Task: estimate the MACE-MPA-0 (machine-learned potential) result for double perovskite Ba<sub>2</sub>ZnMoO<sub>6</sub> (-2.25% biaxial strain in the (001) plane).
Answer: E<sub>strained</sub> − E<sub>unstrained</sub> 5.978 meV/atom and average in-plane stress (tensile positive) -3.354 GPa

Q: What does r2SCAN give for MgZn<sub>2</sub>O<sub>3</sub> [P3m1, trigonal] (+1.5% biaxial strain in the (0001) plane)?
A: The E<sub>strained</sub> − E<sub>unstrained</sub> is 3.334 meV/atom and the average in-plane stress (tensile positive) is 2.988 GPa.

Q: What does EAM (force field) give for AlCu [P4/mmm, tetragonal] (-2.25% uniaxial strain along [110]) (remark: doubtful: it relaxed to a cell whose proportions differ from the given one's by over 8%)?
A: The E<sub>strained</sub> − E<sub>unstrained</sub> is 2.096 meV/atom and the applied uniaxial stress (σ > 0 for tension) is -2.264 GPa.

Task: estimate the LDA result for KLaTi<sub>2</sub>O<sub>6</sub> [P4/mmm, tetragonal] (-1.5% biaxial strain in the (100) plane).
Answer: E<sub>strained</sub> − E<sub>unstrained</sub> 7.665 meV/atom and average in-plane stress (tensile positive) -7.019 GPa

Q: What does GFN1-xTB (tight binding) give for ordered Ga<sub>0.5</sub>Al<sub>0.5</sub>As [P-4m2, tetragonal] (-3% biaxial strain in the (001) plane)?
A: The E<sub>strained</sub> − E<sub>unstrained</sub> is 11.26 meV/atom and the average in-plane stress (tensile positive) is -2.750 GPa.

Q: What does MACE-MPA-0 (machine-learned potential) give for ScNbNi2 [Pm] (+3% uniaxial strain along [001])?
A: The E<sub>strained</sub> − E<sub>unstrained</sub> is 2.875 meV/atom and the applied uniaxial stress (σ > 0 for tension) is 2.264 GPa.

Task: estimate the PET-OMAD-S (machine-learned potential) result for GaAlP2 [P3m1] (+2% uniaxial strain along [1-100]).
Answer: E<sub>strained</sub> − E<sub>unstrained</sub> 2.785 meV/atom and applied uniaxial stress (σ > 0 for tension) 2.257 GPa

Q: What does PET-OMat-S (machine-learned potential) give for β-BeO (+2% biaxial strain in the (001) plane, other dimensions held)?
A: The E<sub>strained</sub> − E<sub>unstrained</sub> is 8.196 meV/atom and the average in-plane stress (tensile positive) is 8.661 GPa.

Q: What does rigid-ion Morse (force field) give for ordered Ge<sub>0.5</sub>Si<sub>0.5</sub>O<sub>2</sub> [Cmmm, orthorhombic] (+1.5% uniaxial strain along [100], other dimensions held)?
A: The E<sub>strained</sub> − E<sub>unstrained</sub> is 2.746 meV/atom and the applied uniaxial stress (σ > 0 for tension) is 6.441 GPa.

Task: estimate the CHGNet 0.3.0 (machine-learned potential) result for Heusler MnPd<sub>2</sub>Ge (-1.5% biaxial strain in the (001) plane).
Answer: E<sub>strained</sub> − E<sub>unstrained</sub> -2.068 meV/atom and average in-plane stress (tensile positive) 1.289 GPa

Task: estimate the PBEsol result for LiGaAsCl [I2<sub>1</sub>2<sub>1</sub>2<sub>1</sub>, orthorhombic] (-1% biaxial strain in the (010) plane).
Answer: E<sub>strained</sub> − E<sub>unstrained</sub> 0.687 meV/atom and average in-plane stress (tensile positive) -0.447 GPa

Task: estimate the MACE-MPA-0 (machine-learned potential) result for ZrTi2N3 [Immm] (-2% biaxial strain in the (001) plane).
Answer: E<sub>strained</sub> − E<sub>unstrained</sub> 12.07 meV/atom and average in-plane stress (tensile positive) -9.413 GPa

Task: estimate the PBEsol result for PtCo<sub>3</sub>GeSi<sub>3</sub> [Pm, monoclinic] (+1.2% biaxial strain in the (001) plane) (remark: doubtful: it includes the strain energy of another functional's geometry).
Answer: E<sub>strained</sub> − E<sub>unstrained</sub> 8.595 meV/atom

Q: What does rigid-ion Morse (force field) give for Sr<sub>2</sub>ZrSnO<sub>6</sub> [I4/m, tetragonal] (-1.6% biaxial strain in the (100) plane)?
A: The E<sub>strained</sub> − E<sub>unstrained</sub> is 7.195 meV/atom and the average in-plane stress (tensile positive) is -5.378 GPa.

Q: What does vdW-DF-cx give for ReO3-type AlF<sub>3</sub> (-3% biaxial strain in the (001) plane, other dimensions held)?
A: The E<sub>strained</sub> − E<sub>unstrained</sub> is 25.29 meV/atom and the average in-plane stress (tensile positive) is -12.06 GPa.

Q: What does CHGNet 0.3.0+D3(BJ) (machine-learned potential) give for Ca<sub>2</sub>SnO<sub>4</sub> [Pbam, orthorhombic] (+1.2% shear strain between [100] and [010])?
A: The E<sub>strained</sub> − E<sub>unstrained</sub> is 0.354 meV/atom and the τ<sub>shear</sub> is 0.717 GPa.